substitutional C on the Si sublattice at the Σ5 (210)/[001] STGB in fluorite NiSi₂, areal solute density 1/1.30 nm⁻²
functional: r2SCAN
remark: not checked against measurements; the cut leaves faces that lie above the crystal's plain ones
free-surface segregation energy from its most stable form, off the lattice sites beside an empty Si site, in bulk NiSi2 (negative if bound) (solute at its most stable site on either fracture surface): -2.13 eV